Simulation summary

According to HSE06, the W_Hf–O_i complex in ordered Hf0.5Zr0.5O2 (Pc, #7) (chemically ordered alloy, most stable configuration at every charge state) (remark: not checked against measurements) has a relaxation volume for q = -1, EF at the VBM of 4.7 Å³ and a relaxation volume in charge state -1 with the Fermi level at the conduction band minimum of 3.0 Å³.
At the B2GP-PLYP-D3(BJ)//ωB97X-D3(BJ) level, the gas-phase dissociation Ga(iPr)2 → Ga(iPr) + iPr (remark: not checked against measurements) shows a ΔE_diss(0 K) of 1.08 eV.